HSE06 predicts that Hg2Cd3SeS4 (I-4m2) has a theoretical lowest direct bandgap of 1.01 eV and a theoretical band gap including spin-orbit coupling of 0.95 eV. PBEsol+DMFT at 600 K with a fixed double counting, paramagnetic predicts that MnAl4 (I4/m) has a theoretical paramagnetic-phase band gap from dynamical mean-field theory of 0.0 eV, an instantaneous local moment (DFT+DMFT) of 2.557 μB and a DMFT persistent local moment of 1.88 μB. r2SCAN+U gives delafossite AgFeO2 (R-3m) an enthalpy of formation of -1.17 eV/atom. r²SCAN gives Zn4O3S (Pmn2_1) a total magnetic moment per atom of 0.00 μB/atom.